Simulation summary

- Si13C3 (space group Pm), neutral missing Si atom (site 4 of 13), 32-atom cell: PBE mean outward shift of the defect site's first shell of neighbours -0.368 Å, largest shift of a host atom 0.466 Å
- TaNb5As3P3 (space group Cm): MACE-MPA-0 (machine-learned potential) shear modulus (Hill average) 105.0 GPa, Young's modulus (Hill average) 267.9 GPa, Poisson's ratio (Hill average) 0.276